DFT (r2SCAN) run on Ca-La-Ru-Sn compound CaLaRu2Sn2 (P4mm, No. 99) finished: states at the Fermi level per eV per atom of its element (Ca 3d) = 0.42, states at the Fermi level per eV per atom of its element (La 5d) = 0.79, states at the Fermi level per eV per atom of its element (La 4f) = 0.073, states at the Fermi level per eV per atom of its element (Ru 4d) = 0.56, states at the Fermi level per eV per atom of its element (Sn 5s) = 0.016, states at the Fermi level per eV per atom of its element (Sn 5p) = 0.40
r2SCAN+rVV10 run on Na3CeSn2Se6 (sodium cerium tin selenide) (C2/m, No. 12) finished: states at the Fermi level per eV per atom of its element (Ce 5d) = 0.28, states at the Fermi level per eV per atom of its element (Ce 4f) = 1.64, states at the Fermi level per eV per atom of its element (Sn 5s) = 0.59, states at the Fermi level per eV per atom of its element (Sn 5p) = 0.024, states at the Fermi level per eV per atom of its element (Se 4p) = 0.34
DFT (r2SCAN) run on YIrIn4Ga (P4/mmm) finished: states at the Fermi level per eV per atom of its element (Y 4d) = 0.40, states at the Fermi level per eV per atom of its element (Ir 5d) = 0.34, states at the Fermi level per eV per atom of its element (In 5s) = 0.059, states at the Fermi level per eV per atom of its element (In 5p) = 0.21, states at the Fermi level per eV per atom of its element (Ga 4s) = 0.048, states at the Fermi level per eV per atom of its element (Ga 4p) = 0.26
DFT (r2SCAN) run on Sc2TiZn (P4/mmm) finished: states at the Fermi level per eV per atom of its element (Sc 3d) = 0.61, states at the Fermi level per eV per atom of its element (Ti 3d) = 0.53, states at the Fermi level per eV per atom of its element (Zn 3d) = 0.010
DFT (r2SCAN) run on Ca-V-Al compound CaV2Al20 (Fd-3m, No. 227) finished: states at the Fermi level per eV per atom of its element (Ca 3d) = 0.20, states at the Fermi level per eV per atom of its element (V 3d) = 0.69, states at the Fermi level per eV per atom of its element (Al 3p) = 0.16
DFT (r2SCAN) run on NbPd5As (P4/mmm) finished: states at the Fermi level per eV per atom of its element (Nb 4d) = 1.96, states at the Fermi level per eV per atom of its element (Pd 4d) = 0.30, states at the Fermi level per eV per atom of its element (As 4s) = 0.098, states at the Fermi level per eV per atom of its element (As 4p) = 0.42
DFT (r2SCAN) run on La-Hf-Rh compound LaHfRh (P4/nmm, No. 129) finished: states at the Fermi level per eV per atom of its element (La 5d) = 1.19, states at the Fermi level per eV per atom of its element (La 4f) = 0.098, states at the Fermi level per eV per atom of its element (Hf 5d) = 0.88, states at the Fermi level per eV per atom of its element (Rh 4d) = 0.25
DFT (r2SCAN) run on Lu2OsB6 (lutetium osmium boride) (Pbam, No. 55) finished: states at the Fermi level per eV per atom of its element (Lu 5d) = 0.15, states at the Fermi level per eV per atom of its element (Lu 4f) = 0.003, states at the Fermi level per eV per atom of its element (Os 5d) = 0.12, states at the Fermi level per eV per atom of its element (B 2p) = 0.032
DFT (r2SCAN) run on ScMgZr2 (P4/mmm) finished: states at the Fermi level per eV per atom of its element (Sc 3d) = 0.77, states at the Fermi level per eV per atom of its element (Zr 4d) = 1.67
DFT (r2SCAN) run on Co4MnS8 (C2/m) finished: states at the Fermi level per eV per atom of its element (Co 3d) = 0.45, states at the Fermi level per eV per atom of its element (Mn 3d) = 0.32, states at the Fermi level per eV per atom of its element (S 3p) = 0.32
DFT (r2SCAN) run on La2MgCu4Si3 (P-4m2) finished: states at the Fermi level per eV per atom of its element (La 5d) = 0.78, states at the Fermi level per eV per atom of its element (La 4f) = 0.077, states at the Fermi level per eV per atom of its element (Cu 3d) = 0.11, states at the Fermi level per eV per atom of its element (Si 3p) = 0.36
DFT (r2SCAN) run on Ti-Cu compound Ti5Cu (P-62m, No. 189) finished: states at the Fermi level per eV per atom of its element (Ti 3d) = 1.16, states at the Fermi level per eV per atom of its element (Cu 3d) = 0.17
DFT (r2SCAN) run on Y-Ni-Cu compound Y2NiCu (P21/m, No. 11) finished: states at the Fermi level per eV per atom of its element (Y 4d) = 0.79, states at the Fermi level per eV per atom of its element (Ni 3d) = 0.26, states at the Fermi level per eV per atom of its element (Cu 3d) = 0.058
DFT (r2SCAN) run on Rh5IrS8 (F-43m) finished: states at the Fermi level per eV per atom of its element (Rh 4d) = 0.47, states at the Fermi level per eV per atom of its element (Ir 5d) = 0.78, states at the Fermi level per eV per atom of its element (S 3p) = 0.27
DFT (r2SCAN) run on CuGaTiSe3 (Cmcm) finished: states at the Fermi level per eV per atom of its element (Ga 4s) = 0.005, states at the Fermi level per eV per atom of its element (Ga 4p) = 0.008, states at the Fermi level per eV per atom of its element (Cu 3d) = 0.024, states at the Fermi level per eV per atom of its element (Ti 3d) = 0.30, states at the Fermi level per eV per atom of its element (Se 4p) = 0.030
DFT (r2SCAN) run on URu4B4 (uranium ruthenium boride) (I41/acd, No. 142) finished: states at the Fermi level per eV per atom of its element (U 6d) = 0.022, states at the Fermi level per eV per atom of its element (U 5f) = 0.23, states at the Fermi level per eV per atom of its element (Ru 4d) = 0.046, states at the Fermi level per eV per atom of its element (B 2p) = 0.014
DFT (r2SCAN) run on Ba3Sr5 (Cmmm) finished: states at the Fermi level per eV per atom of its element (Ba 5d) = 1.10, states at the Fermi level per eV per atom of its element (Sr 4d) = 0.77
DFT (r2SCAN) run on VNi9Ge2 (vanadium nickel germanide) (P4/mmm, No. 123) finished: states at the Fermi level per eV per atom of its element (V 3d) = 1.02, states at the Fermi level per eV per atom of its element (Ni 3d) = 0.36, states at the Fermi level per eV per atom of its element (Ge 4s) = 0.005, states at the Fermi level per eV per atom of its element (Ge 4p) = 0.27
DFT (r2SCAN) run on Ag12Zn3Ga (P4/mmm) finished: states at the Fermi level per eV per atom of its element (Ag 4d) = 0.044, states at the Fermi level per eV per atom of its element (Zn 3d) = 0.004, states at the Fermi level per eV per atom of its element (Ga 4s) = 0.095, states at the Fermi level per eV per atom of its element (Ga 4p) = 0.62
DFT (r2SCAN) run on Hf4MnN2 (hafnium manganese nitride) (Cmcm, No. 63) finished: states at the Fermi level per eV per atom of its element (Hf 5d) = 0.41, states at the Fermi level per eV per atom of its element (Mn 3d) = 0.68, states at the Fermi level per eV per atom of its element (N 2p) = 0.053
DFT (r2SCAN) run on V-Mn-Ru compound V5Mn4Ru (P4/mmm, No. 123) finished: states at the Fermi level per eV per atom of its element (V 3d) = 0.69, states at the Fermi level per eV per atom of its element (Mn 3d) = 0.34, states at the Fermi level per eV per atom of its element (Ru 4d) = 0.54
DFT (r2SCAN) run on Ta-Nb-Rh compound Ta6Nb5Rh (Immm, No. 71) finished: states at the Fermi level per eV per atom of its element (Ta 5d) = 0.75, states at the Fermi level per eV per atom of its element (Nb 4d) = 0.94, states at the Fermi level per eV per atom of its element (Rh 4d) = 0.25
DFT (r2SCAN) run on La-Rh-Ag-Au compound La4RhAgAu2 (R-3m, No. 166) finished: states at the Fermi level per eV per atom of its element (La 5d) = 1.09, states at the Fermi level per eV per atom of its element (La 4f) = 0.13, states at the Fermi level per eV per atom of its element (Rh 4d) = 0.37, states at the Fermi level per eV per atom of its element (Ag 4d) = 0.083, states at the Fermi level per eV per atom of its element (Au 5d) = 0.089
DFT (r2SCAN) run on Cr-Mn-Rh compound Cr4MnRh15 (P4/mmm, No. 123) finished: states at the Fermi level per eV per atom of its element (Cr 3d) = 0.92, states at the Fermi level per eV per atom of its element (Mn 3d) = 0.54, states at the Fermi level per eV per atom of its element (Rh 4d) = 1.01